{"compound": "gas-phase DEA reaction PtOBr2 + e⁻ → PtBr2⁻ + O", "method": "r2SCAN-D4//ωB97X-D3(BJ)", "remark": "not checked against measurements; a ground state's spin is unsure", "thermochemical threshold energy at 0 K [eV]": -0.25}
{"compound": "the gas-phase dissociative electron attachment e⁻ + TeO2(OH)2 → TeO2(OH)⁻ + OH", "method": "r2SCAN-D4//ωB97X-D3(BJ)", "remark": "not checked against measurements", "thermochemical threshold energy at 0 K [eV]": -1.22}
{"compound": "clean TiN(100) surface", "system": "reaction Ru(EtCp)2 → C14H17Ru* + H* (by C-H scission, on the surface's metal atoms; Ru(EtCp)2 = bis(ethylcyclopentadienyl)ruthenium) at a full inhibitor layer of acetylacetone (enol) (bound by Hacac → C5H7O2* + ½ H2; 3.4 per nm²), less one molecule per cell,, at a gas pressure of 10 Pa, in a 1.78 nm² simulation cell", "method": "transition-state theory on optB88-vdW//r2SCAN+rVV10", "remark": "not checked against measurements; a product has no bond to the surface, and might desorb; assumes that the H is carried off; its electronic state is in doubt; with estimated vibrations", "log10 of the net rate per site in s⁻¹, ignoring competing reactions (150 °C)": -14.1, "log10 of the net rate per site in s⁻¹, ignoring competing reactions (250 °C)": -11.6, "log10 of the net rate per site in s⁻¹, ignoring competing reactions (350 °C)": -9.9}
{"compound": "loss of one H atom from adsorbed CHNH2 to the Ru(10-11) surface, leaving CNH2* and H*", "method": "RPBE//rev-vdW-DF2", "remark": "not checked against measurements", "reaction energy (each species adsorbed separately) [eV]": -0.56}
{"compound": "outward B diffusion at RuAl(100) (Al-terminated)", "system": "areal density 1.4 B atoms/nm², from the strongest binding site no more than 2.15 Å below the surface to the strongest one on it", "method": "r2SCAN+rVV10 + harmonic transition-state theory on rescaled rev-vdW-DF2 geometries and vibrations", "remark": "not checked against measurements; metastable, as a structure with a displaced host atom lies lower", "log10 of the rate constant in s⁻¹ (200 °C)": 2.1, "log10 of the rate constant in s⁻¹ (300 °C)": 4.0, "log10 of the rate constant in s⁻¹ (400 °C)": 5.3}
{"compound": "gas-phase electron-impact dissociative ionization e + GeF2Cl → GeFCl⁺ + F + 2e", "method": "r2SCAN-D4//ωB97X-D3(BJ)", "remark": "not checked against measurements", "thermochemical threshold energy at 0 K [eV]": 13.81}
{"compound": "C(CH2)CCHCHCH ring adsorbed on Pt(111)", "method": "rev-vdW-DF2", "remark": "this method missed its lab check", "formation energy (against CH4(g) and H2(g)) [eV]": 5.77}
{"compound": "P at the Σ9 (221)[1-10] symmetric tilt grain boundary in fcc Rh", "system": "1.15 solute atoms per nm²", "method": "RPBE", "remark": "the same calculation in r2SCAN missed its lab check", "segregation energy from its most stable site in bulk Rh (negative if bound) (most stable site) [eV]": -1.67}
{"compound": "La- and Nb-codoped o-ZrO2 (Pca2₁), La at 6.25% and Nb at 6.25% of the cation sublattice", "system": "zero stress, single Zr28La2Nb2O64 SQS, homogeneous polarization switching via Pbcm, O ions crossing the cation planes", "method": "r2SCAN+rVV10", "volume per cation site (at the transition state) [Å³]": 33.73, "computed band gap (at the transition state) [eV]": 3.6}
{"compound": "substitutional B at the Si site 2.5 Å below the Ni/Si-terminated NiSi(111) surface", "system": "shortest axis b, longest axis c", "method": "rev-vdW-DF2", "height of B above the clean surface's top atoms [Å]": -2.60, "displacement of B from the lattice site [Å]": 0.15, "distance from B to the nearest Ni [Å]": 2.03, "Bader charge of B [e]": -0.09, "largest displacement of a host atom [Å]": 0.38}
{"compound": "monoclinic HfO2", "space_group": "P21/c", "system": "As on O's site, on the O site with 4 Hf neighbours at a mean 2.20 Å, net spin 1 μB at charge +4 and 0 μB at charge +3", "method": "r2SCAN meta-GGA", "remark": "it has rearranged away from the named sites; one charge is never the lowest (negative U); this method missed its lab check", "transition level above valence band (+4/+3) [eV]": 0.82, "transition level below conduction band (+4/+3) [eV]": 3.77}
{"compound": "α-cristobalite SiO2(101) with 4.9 single silanols per nm²", "system": "band of the antisymmetric Si-O stretch of O bonded to two Si (one mode per cell) at the reacting site after the step O-H* + SiPh(OMe)3 → O-SiPh(OMe)2* + MeOH, 1.6 nm² cell", "method": "rev-vdW-DF2", "remark": "the product may have lower forms", "mean length of the stretching bonds [Å]": 1.626}
{"compound": "amorphous In-Ga-Zn oxide (In:Ga:Zn = 2:2:1)", "system": "O atom (neighbours Ga at 1.87 Å (which has 4 O), Ga at 1.87 Å (5 O), Ga at 1.90 Å (5 O)), defect-free, quenched sample 2", "method": "r2SCAN ΔSCF", "remark": "not checked against measurements; a learned potential made the glass", "core-level O 1s binding-energy shift (relative to its element's mean in the defect-free film) [eV]": 0.91}
{"compound": "SiCl2* dissociation to SiCl* and Cl* on the Co/Si-terminated CoSi(100) surface at a preadsorbed O coverage of 10.2 nm⁻²", "system": "surface cell area 1.17 nm²", "method": "harmonic transition-state theory on r2SCAN+rVV10//rev-vdW-DF2", "remark": "the same calculation in rev-vdW-DF2 missed its lab check on clean surfaces' barriers; the surface itself rearranges; the energy of spin polarization is rev-vdW-DF2's; the layer rearranges into a lower form than its reference; an adsorbed state may be short-lived; the layer has a lower arrangement that the search missed; the saddle has no imaginary mode on a rigid slab; may include a further rebuilding of the surface; the slab's lower magnetic state isn't used; may be too fast, as any rise to the separated fragments isn't counted", "log10 of the backward rate constant in s⁻¹ (300 °C, per site at unit coverages)": 4.4}
{"compound": "clean Co(0001)", "system": "surface Co atom (bonded to 9 Co, and to B of the adsorbate; level with the adsorbate-free surface's top heavy atom; one of 3 alike) beside reacted BCl3 (split into BCl (on Co) and 2 × Cl (on Co)), adsorbed at a surface density of 1.19 × 10¹⁴ per cm²", "method": "RPBE ΔSCF on r2SCAN+rVV10 geometries", "remark": "its lab check passed, but had no case like this; its calibration, in a metal, may not carry over; other products may be lower; about the mean of a spin-split line", "core-level Co 2p3/2 binding energy (from the Fermi level, calibrated to one measured line) [eV]": 778.19}
{"compound": "hydroxylated monoclinic ZrO2(-111), with 4.5 bridging OH per nm²", "system": "reaction [C4H8O]H* + Hf(NMe2)4 → [C4H8O]Hf(NMe2)3* + HNMe2 (Hf(NMe2)4 = tetrakis(dimethylamido)hafnium) at a full inhibitor layer of butanal (bound by butanal + H* → C4H9O*; 3.0 per nm²), 1.33 nm² cell", "method": "r2SCAN+rVV10", "reacting H-N distance at the transition state [Å]": 2.40, "reacting Hf-O distance at the transition state [Å]": 2.42, "reacting O-H distance at the transition state [Å]": 0.97, "reacting Hf-N distance at the transition state [Å]": 2.09}
{"compound": "gaseous TeCl", "system": "name: tellurium monochloride", "method": "ωB97M-V//ωB97X-D3(BJ)", "remark": "not checked against measurements", "vertical ionization energy [eV]": 8.94, "adiabatic ionization energy [eV]": 8.89, "vertical electron affinity [eV]": 2.16, "anion vertical detachment energy [eV]": 2.36}
{"compound": "P42/nmc-phase HfO2 with 12.5% Si on the cation sublattice, dopants filling neighbouring cation planes one by one, the planes normal to the c axis of the polar phase", "system": "Hf28Si4O64 supercell, cell shape and volume relaxed to zero stress", "method": "DFT-LDA", "remark": "not checked against measurements; the tetragonal cell is distorted, and is tetragonal only on average", "shortest edge of the pseudocubic cell [Å]": 4.953, "middle edge of the pseudocubic cell [Å]": 4.957, "longest edge of the pseudocubic cell [Å]": 5.149}
{"compound": "zinc-blende InP", "system": "Ge_{In}, q = +1, n_def = 1 × 10²⁰ cm⁻³, no scattering by free carriers", "method": "HSE06 (partly with r2SCAN force constants) + T-matrix and Boltzmann transport", "remark": "the same calculation in r2SCAN missed its lab check on dopants that give free carriers; the defect's scattering is probably a little low", "lattice thermal conductivity at 200 K [W/(m K)]": 59.0, "lattice thermal conductivity at 400 K [W/(m K)]": 31.2, "lattice thermal conductivity at 600 K [W/(m K)]": 20.6}
{"compound": "gas-phase reaction AsEt2 → AsEt + Et", "method": "a collision-limit estimate on CCSD(T)//PBE0-D3(BJ)", "remark": "not checked against measurements", "log10 of an upper bound on the high-pressure rate constant in s⁻¹ (200 °C)": -6.4, "log10 of an upper bound on the high-pressure rate constant in s⁻¹ (300 °C)": -1.8, "log10 of an upper bound on the high-pressure rate constant in s⁻¹ (400 °C)": 1.4}
{"compound": "Ga-Y co-doped wurtzite AlN with 4.17% Ga and 4.17% Y on the cation sites", "system": "σ = 0, monodomain, single SQS configuration, Al44Ga2Y2N48", "method": "r2SCAN+rVV10", "clamped-ion piezoelectric constant e33 [C/m²]": -0.47, "internal-strain part of the piezoelectric constant e33 [C/m²]": 2.02, "clamped-ion elastic constant C33 [GPa]": 455}
{"compound": "gas-phase ion-pair formation e⁻ + Al(C5Me5)Me → AlMe⁺ + C5Me5⁻ + e⁻", "method": "ωB97M-V//ωB97X-D3(BJ)", "remark": "not checked against measurements", "thermochemical threshold energy at 0 K [eV]": 8.25}
{"compound": "wurtzite ZnO", "space_group": "No. 186", "system": "(V_{Zn}–F_{O}) defect complex, charge -1, atom: O with 3 Zn at 1.88 to 1.89 Å, 2.1 Å from the defect", "method": "r2SCAN ΔSCF", "remark": "such values missed their lab check", "core-level O 1s binding-energy shift (relative to the perfect crystal) [eV]": -1.49, "initial-state part of the O 1s shift (relative to the perfect crystal) [eV]": -1.55, "final-state (screening) part of the O 1s shift (relative to the perfect crystal) [eV]": 0.06}
{"compound": "aqueous complex formation ([Mg(H2O)6]^2+ + C2H4NO2^- = [Mg(C2H4NO2)(H2O)4]^+ + 2 H2O)", "system": "ligand, in any protonation state: glycinate", "method": "ωB97M-V/C-PCM//B3LYP-D4 with no outer waters", "remark": "the same calculation in ωB97M-V/SMD missed its lab check", "log10 of the binding constant at 25 °C": 12.9}